Computed values

monoclinic ordered Hf0.4Zr0.2Ti0.4N (#8), +2.4% biaxial strain in the (010) plane
functional: rev-vdW-DF2
density of electronic states g(E) within roughly 0.2 eV on either side of the Fermi level: 0.409 states/eV per atom